Computed values

GaAs₀.₃₁₂₅P₀.₆₈₇₅–Al₀.₁₈₇₅Ga₀.₈₁₂₅As₀.₈₁₂₅P₀.₁₈₇₅ heterointerface, pseudomorphic on GaAs(001) by HSE06 + SOC -> conduction band offset (Al₀.₁₈₇₅Ga₀.₈₁₂₅As₀.₈₁₂₅P₀.₁₈₇₅ relative to GaAs₀.₃₁₂₅P₀.₆₈₇₅) 0.0394 eV, valence band offset (GaAs₀.₃₁₂₅P₀.₆₈₇₅ relative to Al₀.₁₈₇₅Ga₀.₈₁₂₅As₀.₈₁₂₅P₀.₁₈₇₅) -0.0118 eV, computed band gap Eg of GaAs₀.₃₁₂₅P₀.₆₈₇₅ 1.66 eV, computed band gap Eg of Al₀.₁₈₇₅Ga₀.₈₁₂₅As₀.₈₁₂₅P₀.₁₈₇₅ 1.68 eV
In0.625Al0.3125Ga0.0625As/Al0.5625Ga0.4375Sb on GaSb(001) by HSE06 + SOC -> conduction band offset (Al₀.₅₆₂₅Ga₀.₄₃₇₅Sb relative to In₀.₆₂₅Al₀.₃₁₂₅Ga₀.₀₆₂₅As) 0.967 eV, valence band offset (In₀.₆₂₅Al₀.₃₁₂₅Ga₀.₀₆₂₅As relative to Al₀.₅₆₂₅Ga₀.₄₃₇₅Sb) -0.410 eV, computed band gap Eg of In₀.₆₂₅Al₀.₃₁₂₅Ga₀.₀₆₂₅As 0.675 eV, computed band gap Eg of Al₀.₅₆₂₅Ga₀.₄₃₇₅Sb 1.23 eV
Hg₀.₅Cd₀.₅Se–CdSe heterointerface, pseudomorphic on GaSb(001) by HSE06 + SOC -> conduction band offset (CdSe relative to Hg₀.₅Cd₀.₅Se) 0.584 eV, valence band offset (Hg₀.₅Cd₀.₅Se relative to CdSe) 0.293 eV, computed band gap Eg of Hg₀.₅Cd₀.₅Se 0.511 eV, computed band gap Eg of CdSe 1.39 eV
MgS/Cd0.4375Mg0.5625S on Cd0.4375Mg0.5625S(001) by HSE06 + SOC -> conduction band offset (Cd₀.₄₃₇₅Mg₀.₅₆₂₅S relative to MgS) -0.761 eV, valence band offset (MgS relative to Cd₀.₄₃₇₅Mg₀.₅₆₂₅S) -0.398 eV, computed band gap Eg of MgS 4.43 eV, computed band gap Eg of Cd₀.₄₃₇₅Mg₀.₅₆₂₅S 3.27 eV
Si0.40625Ge0.59375/Si on Si(110) by HSE06 + SOC -> conduction band offset (Si relative to Si₀.₄₀₆₂₅Ge₀.₅₉₃₇₅) -0.136 eV, valence band offset (Si₀.₄₀₆₂₅Ge₀.₅₉₃₇₅ relative to Si) 0.643 eV, computed band gap Eg of Si₀.₄₀₆₂₅Ge₀.₅₉₃₇₅ 0.616 eV, computed band gap Eg of Si 1.12 eV
In₀.₁₈₇₅Al₀.₈₁₂₅N–GaN heterointerface, pseudomorphic on In₀.₁₈₇₅Al₀.₈₁₂₅N(0001) by HSE06 + SOC -> conduction band offset (GaN relative to In₀.₁₈₇₅Al₀.₈₁₂₅N) -0.315 eV, computed band gap Eg of In₀.₁₈₇₅Al₀.₈₁₂₅N 3.67 eV, computed band gap Eg of GaN 3.22 eV
Al0.4375Ga0.5625Sb/Al0.0625Ga0.9375Sb on GaSb(001) by HSE06 + SOC -> conduction band offset (Al₀.₀₆₂₅Ga₀.₉₃₇₅Sb relative to Al₀.₄₃₇₅Ga₀.₅₆₂₅Sb) -0.318 eV, valence band offset (Al₀.₄₃₇₅Ga₀.₅₆₂₅Sb relative to Al₀.₀₆₂₅Ga₀.₉₃₇₅Sb) -0.161 eV, computed band gap Eg of Al₀.₄₃₇₅Ga₀.₅₆₂₅Sb 1.12 eV, computed band gap Eg of Al₀.₀₆₂₅Ga₀.₉₃₇₅Sb 0.640 eV
β-Ga2O3/β-In0.25Ga1.75O3 on β-Ga2O3(001) by a dielectric-dependent hybrid + SOC -> conduction band offset (β-In₀.₂₅Ga₁.₇₅O₃ relative to β-Ga₂O₃) -0.168 eV, computed band gap Eg of β-Ga₂O₃ 5.04 eV, computed band gap Eg of β-In₀.₂₅Ga₁.₇₅O₃ 4.86 eV
K₀.₅Ag₀.₅SbO₃–CaSnO₃ heterointerface, pseudomorphic on SrTiO₃(001) by a dielectric-dependent hybrid + SOC (remark: this method failed a lab check: barrier for electrons) -> conduction band offset (CaSnO₃ relative to K₀.₅Ag₀.₅SbO₃) 2.82 eV
Ba₀.₅Sr₀.₅Sn₀.₅Ge₀.₅O₃–Ba₀.₅Sr₀.₅TiO₃ heterointerface, pseudomorphic on Ba₀.₅Sr₀.₅Sn₀.₅Ge₀.₅O₃(001) by a dielectric-dependent hybrid + SOC (remark: this method failed a lab check: barrier for electrons) -> conduction band offset (Ba₀.₅Sr₀.₅TiO₃ relative to Ba₀.₅Sr₀.₅Sn₀.₅Ge₀.₅O₃) 1.06 eV
BaSnO₃–KNbO₃ heterointerface, pseudomorphic on Ba₀.₅Pb₀.₅SnO₃(001) by a dielectric-dependent hybrid + SOC (remark: this method failed a lab check: barrier for electrons) -> conduction band offset (KNbO₃ relative to BaSnO₃) 0.145 eV
GaP–Al₀.₅Ga₀.₅As₀.₁₂₅P₀.₈₇₅ heterointerface, pseudomorphic on GaP(001) by HSE06 + SOC -> conduction band offset (Al₀.₅Ga₀.₅As₀.₁₂₅P₀.₈₇₅ relative to GaP) -0.298 eV, valence band offset (GaP relative to Al₀.₅Ga₀.₅As₀.₁₂₅P₀.₈₇₅) 0.166 eV, computed band gap Eg of GaP 2.22 eV, computed band gap Eg of Al₀.₅Ga₀.₅As₀.₁₂₅P₀.₈₇₅ 2.09 eV